Relaxed structures from a DFT study of the reaction O-H* + SiH4 → O-SiH3* + H2 (first ligand exchange) on hydroxylated monoclinic HfO2(-111), with 2.3 terminal OH and 2.3 bridging OH per nm²

They can include metastable forms, forms that only their symmetry keeps from distorting, and reference structures, such as a clean host or a free molecule. Many lattices were held, and may come from another functional. Learned potentials proposed many of the starting structures, and made any amorphous part.

A slab (16 H, 36 Hf, 78 O and 1 Si atoms), relaxed in r2SCAN+rVV10 with the first 45 atoms held:
131
Lattice="11.8704 0 0 -4.9449 11.0328 0 0 0 27.5" pbc="T T F"
H 5.751 0.775 6.004
H 0.148 4.439 6
H 6.411 8.122 6.001
O 6.536 0.742 6.556
O 0.933 4.409 6.553
O 7.196 8.091 6.554
H 7.313 2.317 6.789
H 1.708 5.995 6.787
H -3.897 9.674 6.787
O 7.827 3.063 7.194
O 2.221 6.74 7.193
O -3.384 10.418 7.194
O 10.59 0.437 7.717
O 4.985 4.115 7.717
O -0.62 7.793 7.717
O 4.18 0.523 7.891
O -1.425 4.201 7.891
O 4.84 7.878 7.891
O 1.743 1.992 8.309
Hf 9.5 2.307 8.263
O 8.008 5.67 8.308
Hf 3.895 5.984 8.263
O 2.403 9.348 8.307
Hf -1.71 9.662 8.263
Hf 6.26 0.164 8.485
O 8.253 0.694 8.528
Hf 3.756 2.563 8.468
Hf 0.655 3.841 8.484
O 2.648 4.372 8.528
Hf -1.849 6.241 8.467
Hf 6.92 7.519 8.484
O -2.957 8.05 8.527
Hf 4.416 9.918 8.467
Hf 0.508 0.409 8.787
Hf 6.774 4.087 8.787
Hf 1.168 7.764 8.787
O 5.817 2.115 9.188
O 0.213 5.793 9.187
O 6.478 9.47 9.187
O -0.555 2.245 9.378
O 5.71 5.923 9.378
O 0.105 9.6 9.378
O 8.502 3.201 9.728
O 2.897 6.879 9.728
O -2.708 10.556 9.728
O 3.7 2.758 10.428
O -1.909 6.453 10.437
O 4.369 10.131 10.435
O 6.604 0.141 10.793
O 1.006 3.829 10.774
O 7.286 7.52 10.801
O 0.209 0.289 10.944
O 6.474 3.982 10.935
O 0.861 7.661 10.943
Hf 5.496 1.977 11.288
Hf -0.119 5.66 11.295
Hf 6.149 9.335 11.288
Hf -0.268 2.28 11.531
Hf 5.999 5.967 11.537
O 4.225 0.412 11.633
O -1.386 4.083 11.583
O 4.882 7.77 11.575
Hf 0.381 9.632 11.602
O 9.633 1.665 11.687
Hf 8.513 3.482 11.749
O 4.029 5.373 11.679
Hf 2.9 7.185 11.748
O -1.606 9.035 11.689
Hf -2.685 10.855 11.75
Hf 8.352 0.111 11.986
Hf 2.758 3.814 11.955
Hf -2.832 7.452 12.013
O 1.779 1.798 12.333
O 8.033 5.466 12.354
O 2.424 9.165 12.35
O 7.232 1.943 12.49
O 1.631 5.642 12.484
O -3.983 9.318 12.554
O 4.554 3.019 12.815
O -1.071 6.641 12.855
O 5.19 10.288 12.868
O -0.267 2.576 13.547
O 6.019 6.311 13.569
O 0.322 9.814 13.637
O 8.812 3.492 13.895
O 3.217 7.203 13.9
O 2.433 3.704 14.027
O -2.372 10.89 13.959
O 8.033 0 14.081
O -3.17 7.347 14.129
Hf 1.479 1.727 14.466
Hf 7.751 5.352 14.48
Hf 2.089 9.039 14.494
Hf -3.65 9.365 14.708
O 5.601 1.452 14.776
Hf 7.596 1.937 14.807
Hf 4.5 3.273 14.771
O 0.013 5.027 14.754
Hf 2.004 5.611 14.79
Hf 5.126 10.579 14.821
O 0.213 0.142 14.856
O 6.515 3.797 14.926
Hf -1.075 6.773 14.875
Hf -1.261 3.43 15.039
Hf 4.997 7.162 15.044
O 0.915 7.413 14.981
O 6.314 8.785 14.985
Hf -0.596 10.974 15.181
O 9.678 1.554 15.409
O 4.073 5.286 15.397
O 3.251 1.796 15.498
O 9.518 5.24 15.547
O -1.63 8.83 15.5
O 3.922 9.005 15.543
O 1.171 10.08 16.049
O 0.432 2.687 16.081
O 6.653 6.295 16.099
H 0.955 3.443 16.478
H 1.641 10.754 16.586
O 1.738 4.945 16.696
H 7.216 6.808 16.701
O 7.343 1.459 16.753
O -3.433 9.632 16.893
H -0.972 7.223 16.964
H -1.128 10.839 16.98
Si -2.053 8.427 17.122
H -3.12 7.376 17.229
H -3.114 10.513 17.154
H 8.126 1.456 17.311
H 2.515 4.904 17.26
H -1.515 8.908 18.401

A slab (16 H, 36 Hf, 78 O and 1 Si atoms), relaxed in r2SCAN+rVV10 with the first 45 atoms held:
131
Lattice="11.8704 0 0 -4.9449 11.0328 0 0 0 27.5" pbc="T T F"
H 5.751 0.775 6.004
H 0.148 4.439 6
H 6.411 8.122 6.001
O 6.536 0.742 6.556
O 0.933 4.409 6.553
O 7.196 8.091 6.554
H 7.313 2.317 6.789
H 1.708 5.995 6.787
H -3.897 9.674 6.787
O 7.827 3.063 7.194
O 2.221 6.74 7.193
O -3.384 10.418 7.194
O 10.59 0.437 7.717
O 4.985 4.115 7.717
O -0.62 7.793 7.717
O 4.18 0.523 7.891
O -1.425 4.201 7.891
O 4.84 7.878 7.891
O 1.743 1.992 8.309
Hf 9.5 2.307 8.263
O 8.008 5.67 8.308
Hf 3.895 5.984 8.263
O 2.403 9.348 8.307
Hf -1.71 9.662 8.263
Hf 6.26 0.164 8.485
O 8.253 0.694 8.528
Hf 3.756 2.563 8.468
Hf 0.655 3.841 8.484
O 2.648 4.372 8.528
Hf -1.849 6.241 8.467
Hf 6.92 7.519 8.484
O -2.957 8.05 8.527
Hf 4.416 9.918 8.467
Hf 0.508 0.409 8.787
Hf 6.774 4.087 8.787
Hf 1.168 7.764 8.787
O 5.817 2.115 9.188
O 0.213 5.793 9.187
O 6.478 9.47 9.187
O -0.555 2.245 9.378
O 5.71 5.923 9.378
O 0.105 9.6 9.378
O 8.502 3.201 9.728
O 2.897 6.879 9.728
O -2.708 10.556 9.728
O 3.698 2.769 10.432
O -1.906 6.451 10.438
O 4.366 10.122 10.436
O 6.612 0.149 10.779
O 1.002 3.831 10.781
O 7.278 7.512 10.791
O 0.208 0.293 10.941
O 6.471 3.976 10.936
O 0.863 7.655 10.938
Hf 5.49 1.979 11.29
Hf -0.121 5.661 11.301
Hf 6.156 9.334 11.296
Hf -0.27 2.279 11.54
Hf 5.997 5.959 11.538
Hf 0.391 9.637 11.547
O 4.22 0.415 11.606
O -1.383 4.089 11.617
O 4.885 7.771 11.61
O 9.624 1.678 11.671
O 4.019 5.365 11.673
Hf 2.904 7.174 11.749
O -1.588 9.04 11.688
Hf 8.509 3.488 11.751
Hf -2.697 10.853 11.754
Hf 8.359 0.114 11.984
Hf 2.75 3.801 11.977
Hf -2.842 7.467 12.002
O 1.764 1.803 12.343
O 2.431 9.154 12.343
O 8.032 5.47 12.351
O 7.231 1.942 12.498
O 1.627 5.632 12.5
O -3.971 9.302 12.534
O 4.545 3.012 12.833
O -1.064 6.675 12.863
O 5.217 10.355 12.851
O -0.286 2.526 13.572
O 5.987 6.228 13.566
O 0.396 9.924 13.571
O 8.791 3.504 13.905
O 3.19 7.205 13.912
O -2.415 10.909 13.921
O 2.416 3.67 14.067
O -3.184 7.325 14.105
O 3.092 11.015 14.078
Hf 1.461 1.695 14.501
Hf 7.726 5.347 14.494
Hf 2.123 9.042 14.497
O 5.589 1.41 14.743
Hf 7.586 1.925 14.794
Hf 4.486 3.23 14.794
O -0.02 5.07 14.753
Hf 1.974 5.611 14.794
O 6.269 8.752 14.792
Hf -3.607 9.289 14.789
Hf 5.156 10.566 14.815
Hf -1.122 6.88 14.85
O 0.254 0.085 15.037
Hf -1.271 3.462 15.035
O 6.501 3.773 14.99
Hf 4.995 7.148 15.025
O 0.896 7.451 14.996
Hf -0.598 10.848 15.048
O -1.527 8.958 15.321
O 9.66 1.565 15.406
O 4.051 5.256 15.39
O 3.251 1.706 15.549
O -2.365 5.291 15.547
O 3.923 9.017 15.557
O 0.412 2.719 16.091
O 6.658 6.366 16.091
O 1.11 10.066 16.072
H 0.928 3.474 16.489
H 7.175 7.121 16.465
H 1.619 10.818 16.483
O 7.299 1.334 16.724
O 1.705 5.001 16.719
O -3.722 8.573 16.732
H -1.56 7.153 17.201
H 8.088 1.3 17.274
H 2.497 4.959 17.263
H 3.877 0.493 17.374
H -0.68 10.899 17.538
Si -2.599 8.076 17.795
H -1.837 9.174 18.43
H 8.61 7.26 18.844

A slab (16 H, 36 Hf, 78 O and 1 Si atoms), relaxed in r2SCAN+rVV10 with the first 45 atoms held:
131
Lattice="11.8704 0 0 -4.9449 11.0328 0 0 0 27.5" pbc="T T F"
H 5.751 0.775 6.004
H 0.148 4.439 6
H 6.411 8.122 6.001
O 6.536 0.742 6.556
O 0.933 4.409 6.553
O 7.196 8.091 6.554
H 7.313 2.317 6.789
H 1.708 5.995 6.787
H -3.897 9.674 6.787
O 7.827 3.063 7.194
O 2.221 6.74 7.193
O -3.384 10.418 7.194
O 10.59 0.437 7.717
O 4.985 4.115 7.717
O -0.62 7.793 7.717
O 4.18 0.523 7.891
O -1.425 4.201 7.891
O 4.84 7.878 7.891
O 1.743 1.992 8.309
Hf 9.5 2.307 8.263
O 8.008 5.67 8.308
Hf 3.895 5.984 8.263
O 2.403 9.348 8.307
Hf -1.71 9.662 8.263
Hf 6.26 0.164 8.485
O 8.253 0.694 8.528
Hf 3.756 2.563 8.468
Hf 0.655 3.841 8.484
O 2.648 4.372 8.528
Hf -1.849 6.241 8.467
Hf 6.92 7.519 8.484
O -2.957 8.05 8.527
Hf 4.416 9.918 8.467
Hf 0.508 0.409 8.787
Hf 6.774 4.087 8.787
Hf 1.168 7.764 8.787
O 5.817 2.115 9.188
O 0.213 5.793 9.187
O 6.478 9.47 9.187
O -0.555 2.245 9.378
O 5.71 5.923 9.378
O 0.105 9.6 9.378
O 8.502 3.201 9.728
O 2.897 6.879 9.728
O -2.708 10.556 9.728
O 3.701 2.767 10.436
O -1.906 6.446 10.435
O 4.359 10.124 10.437
O 6.614 0.15 10.786
O 1.006 3.828 10.782
O 7.27 7.507 10.786
O 0.206 0.298 10.939
O 6.472 3.975 10.939
O 0.866 7.654 10.937
Hf 5.494 1.978 11.294
Hf -0.115 5.656 11.293
Hf 6.146 9.338 11.301
Hf -0.269 2.279 11.541
Hf 5.997 5.957 11.542
Hf 0.392 9.635 11.542
O 4.225 0.414 11.613
O -1.383 4.092 11.614
O 4.883 7.767 11.618
O 9.625 1.683 11.681
O 4.019 5.361 11.675
O -1.587 9.039 11.676
Hf 8.51 3.494 11.752
Hf 2.904 7.172 11.752
Hf -2.699 10.851 11.751
Hf 8.365 0.114 11.995
Hf 2.755 3.796 11.982
Hf -2.852 7.473 11.984
O 1.769 1.799 12.348
O 8.032 5.476 12.352
O 2.425 9.152 12.354
O 7.238 1.947 12.509
O 1.629 5.625 12.501
O -3.974 9.305 12.505
O 4.549 3.008 12.843
O -1.06 6.687 12.842
O 5.202 10.354 12.854
O -0.274 2.55 13.569
O 5.986 6.211 13.575
O 0.376 9.892 13.574
O 8.794 3.533 13.919
O 3.186 7.196 13.913
O -2.405 10.886 13.914
O 2.426 3.659 14.08
O -3.185 7.337 14.083
O 3.084 11.011 14.095
Hf 1.468 1.69 14.498
Hf 7.729 5.364 14.507
Hf 2.12 9.036 14.506
O 5.591 1.397 14.742
O -0.016 5.076 14.735
Hf 7.588 1.931 14.801
Hf 4.49 3.213 14.808
Hf 1.98 5.606 14.796
Hf -1.117 6.892 14.807
O 6.25 8.751 14.75
Hf -3.625 9.292 14.783
Hf 5.143 10.566 14.84
O 0.241 0.102 14.956
Hf -1.264 3.476 15.027
O 6.504 3.775 15.006
Hf 4.996 7.148 15.03
O 0.895 7.449 15.004
Hf -0.603 10.828 15.035
O 9.661 1.583 15.394
O 4.052 5.249 15.401
O -1.56 8.928 15.4
O 3.259 1.663 15.57
O -2.345 5.344 15.569
O 3.905 8.993 15.559
O 0.41 2.716 16.09
O 6.678 6.399 16.096
O 1.072 10.071 16.093
H 0.927 3.47 16.489
H 7.189 7.149 16.497
H 1.593 10.822 16.492
O 7.312 1.323 16.726
O 1.691 5.003 16.721
O -3.913 8.751 16.739
H 5.567 10.324 17.091
H 8.105 1.28 17.27
H 2.482 4.957 17.268
H -3.099 8.694 17.251
H 0.72 0.383 17.821
Si 6.334 10.897 18.234
H 10.436 0.962 18.773
H 6.441 9.822 19.244

A slab (16 H, 36 Hf, 78 O and 1 Si atoms), relaxed in r2SCAN+rVV10 with the first 45 atoms held:
131
Lattice="11.8704 0 0 -4.9449 11.0328 0 0 0 27.5" pbc="T T F"
H 5.751 0.775 6.004
H 0.148 4.439 6
H 6.411 8.122 6.001
O 6.536 0.742 6.556
O 0.933 4.409 6.553
O 7.196 8.091 6.554
H 7.313 2.317 6.789
H 1.708 5.995 6.787
H -3.897 9.674 6.787
O 7.827 3.063 7.194
O 2.221 6.74 7.193
O -3.384 10.418 7.194
O 10.59 0.437 7.717
O 4.985 4.115 7.717
O -0.62 7.793 7.717
O 4.18 0.523 7.891
O -1.425 4.201 7.891
O 4.84 7.878 7.891
O 1.743 1.992 8.309
Hf 9.5 2.307 8.263
O 8.008 5.67 8.308
Hf 3.895 5.984 8.263
O 2.403 9.348 8.307
Hf -1.71 9.662 8.263
Hf 6.26 0.164 8.485
O 8.253 0.694 8.528
Hf 3.756 2.563 8.468
Hf 0.655 3.841 8.484
O 2.648 4.372 8.528
Hf -1.849 6.241 8.467
Hf 6.92 7.519 8.484
O -2.957 8.05 8.527
Hf 4.416 9.918 8.467
Hf 0.508 0.409 8.787
Hf 6.774 4.087 8.787
Hf 1.168 7.764 8.787
O 5.817 2.115 9.188
O 0.213 5.793 9.187
O 6.478 9.47 9.187
O -0.555 2.245 9.378
O 5.71 5.923 9.378
O 0.105 9.6 9.378
O 8.502 3.201 9.728
O 2.897 6.879 9.728
O -2.708 10.556 9.728
O 3.698 2.766 10.435
O -1.905 6.443 10.435
O 4.359 10.119 10.435
O 6.61 0.15 10.782
O 1.006 3.828 10.784
O 7.271 7.506 10.785
O 0.206 0.297 10.938
O 6.471 3.978 10.938
O 0.866 7.652 10.937
Hf 5.49 1.979 11.293
Hf -0.114 5.657 11.293
Hf 6.151 9.333 11.293
Hf -0.268 2.278 11.543
Hf 0.389 9.633 11.539
O 4.223 0.413 11.616
O -1.379 4.091 11.619
Hf 5.995 5.958 11.553
O 4.885 7.768 11.618
O 9.624 1.684 11.673
O 4.018 5.361 11.678
O -1.589 9.039 11.674
Hf 8.51 3.497 11.751
Hf 2.908 7.172 11.753
Hf -2.701 10.849 11.753
Hf 8.359 0.12 11.98
Hf 2.753 3.794 11.984
Hf -2.852 7.473 11.985
O 8.032 5.476 12.349
O 2.425 9.151 12.349
O 1.767 1.795 12.351
O 7.236 1.952 12.499
O 1.633 5.629 12.505
O -3.978 9.303 12.509
O 4.546 3.008 12.839
O -1.056 6.688 12.84
O 5.211 10.365 12.84
O -0.281 2.527 13.575
O 5.982 6.214 13.587
O 0.374 9.887 13.57
O 8.799 3.524 13.915
O 3.199 7.206 13.93
O -2.416 10.881 13.92
O 2.42 3.652 14.08
O -3.179 7.335 14.081
O 3.081 11.02 14.069
Hf 1.465 1.683 14.508
Hf 7.731 5.359 14.503
Hf 2.116 9.041 14.497
O 5.59 1.389 14.729
O -0.011 5.071 14.73
Hf 7.585 1.928 14.791
Hf 4.49 3.208 14.803
Hf 1.985 5.605 14.792
Hf -1.114 6.888 14.805
O 6.243 8.751 14.768
Hf -3.627 9.28 14.803
Hf 5.15 10.577 14.802
O 0.24 0.093 15.006
Hf -1.262 3.471 15.031
O 6.504 3.766 14.997
O 0.899 7.449 15.001
Hf -0.606 10.824 15.032
Hf 4.999 7.144 15.071
O 9.656 1.573 15.401
O 4.054 5.23 15.388
O -1.553 8.925 15.4
O 3.903 9.048 15.55
O 3.261 1.659 15.57
O -2.338 5.337 15.564
O 0.415 2.72 16.092
O 6.719 6.378 16.081
O 1.072 10.072 16.089
H 0.932 3.474 16.489
H 7.227 7.13 16.491
H 1.592 10.828 16.482
O 7.302 1.315 16.717
O 1.702 5.019 16.725
O 7.974 8.676 16.733
H 8.101 1.278 17.253
H 2.504 4.96 17.253
H -3.092 8.633 17.259
H 4.547 7.172 17.36
H 5.166 9.447 17.999
H 2.829 8.679 18.17
Si 4.255 8.319 18.284
H 4.552 7.778 19.632
